CoNiO2 (R-3m), in the unit cell of PtCoO2 / LAK / magnetic moment 1.25 μB/atom
SnSi5C6 (P3m1), -1% uniaxial strain along [1-100] / PBEsol / a-axis lattice constant 3.138 Å / lattice parameter c 15.59 Å / ρ 4.111 g/cm³ / mean nearest-neighbour distance 1.895 Å / shortest Sn nearest-neighbour distance 2.044 Å / longest Sn bond length in the first coordination shell 2.190 Å
Pt2TiS2Se4, 2D form, uniaxial strain of +2% parallel to the shortest primitive vector, no Poisson relaxation / PBE (remark: doubtful) / ionization potential 5.64 eV
NbAlC2 (P-6) / r²SCAN+rVV10 (remark: doubtful: it includes the strain energy of another functional's geometry) / ΔHf 0.37 eV per atom